First-principles data

Formula  System  Theory  Remark  Rh 3d5/2 core-level binding energy (CLBE, Fermi-level reference, aligned to one measured peak) [eV]  Rh 3d5/2 core-level shift with respect to the substrate line [eV]  Rh 3d5/2 BE shift from the substrate line (initial-state part only) [eV]  Screening component of the substrate-referenced rhodium 3d5/2 binding-energy shift [eV]
clean Rh(111)  surface Rh atom (bonded to 9 Rh, and to N and Hf of the adsorbate; 0.3 Å above the adsorbate-free surface's top heavy atom; one of 2 alike) beside intact adsorbed HfCp(NMe2)3, coverage 1.01 per nm²  r2SCAN ΔSCF on r2SCAN+rVV10 geometries  its lab check passed, but had no case like this; partly dissociated, with a bond stretched by over 18%  307.16  -0.06  -0.24  0.18